r²SCAN on HSE06 geometries run on quartz (silica) (space group No. 154), Cu incorporated on the Si sublattice, charge 0, spin 3/2, about C2 symmetry, nucleus: O with 2 Si at 1.61 Å, 4.25 Å from the atom with the most spin, mean of 2 alike (remark: in a test radical the isotropic part was over 25% off the all-electron value) finished: isotropic ¹⁷O hyperfine constant A_iso = -3.47 MHz, anisotropic ¹⁷O hyperfine coupling constant b (A∥ = a + 2b) = -1.15 MHz